Simulation summary

Formula & Symmetry & Theory & Result \\
\hline
Ca-Mg-Ag compound Ca₂Mg₃Ag₄ & Cmce & r²SCAN & ρ × λ (worst axis) 17.6 ×10⁻¹⁶ Ω m² \\
La-Pt-Zn compound La₃PtZn₃ & Imm2 & r²SCAN & ρ × λ (worst axis) 29.3 ×10⁻¹⁶ Ω m² \\
Sc3Pd2Au2 & C2/m & r²SCAN & ρ × λ (worst axis) 21.1 ×10⁻¹⁶ Ω m² \\
Mo-Co-Ni compound MoCoNi₃ & Cm & r²SCAN & ρ × λ (worst axis) 16.4 ×10⁻¹⁶ Ω m²; spin polarisation of the current 0.0 % \\
Zr4ZnAs & P4/mcc & r²SCAN & ρ × λ (worst axis) 17.1 ×10⁻¹⁶ Ω m² \\
Sc7Pd2Te2 & Imm2 & r²SCAN & ρ × λ (worst axis) 139 ×10⁻¹⁶ Ω m²; spin polarisation of the current 15 % \\
La-Ni-In compound La₃NiIn₅ & P-62m & r²SCAN & ρ × λ (worst axis) 38.5 ×10⁻¹⁶ Ω m² \\
hafnium palladium antimonide HfPd₉Sb₂ & P4/mmm & r²SCAN & ρ × λ (worst axis) 43.0 ×10⁻¹⁶ Ω m² \\
Y4PSe3 & I4/mmm & r²SCAN & ρ × λ (worst axis) 37.0 ×10⁻¹⁶ Ω m² \\
ZrTi3C2S2 & P3m1 & r²SCAN & ρ × λ (worst axis) 48.6 ×10⁻¹⁶ Ω m² \\
Sr-Y-Ir compound Sr₃YIr₈ & R3m & r²SCAN & ρ × λ (worst axis) 22.4 ×10⁻¹⁶ Ω m²; spin polarisation of the current 27 % \\
yttrium copper silicide Y₃CuSi₃ & C2/m & r²SCAN & ρ × λ (worst axis) 77.9 ×10⁻¹⁶ Ω m² \\
Pd2IrS2 & Ibam & r²SCAN & ρ × λ (worst axis) 26.4 ×10⁻¹⁶ Ω m² \\
Mn-Rh compound Mn₅Rh & Cmmm & r²SCAN & ρ × λ (worst axis) 32.6 ×10⁻¹⁶ Ω m²; spin polarisation of the current -9 % \\
Ca-Cu-Ga compound Ca₃Cu₉Ga₂ & Immm & r²SCAN & ρ × λ (worst axis) 34.4 ×10⁻¹⁶ Ω m² \\
Zr-Co-In compound ZrCoIn₅ & P4/mmm & r²SCAN & ρ × λ (worst axis) 27.5 ×10⁻¹⁶ Ω m² \\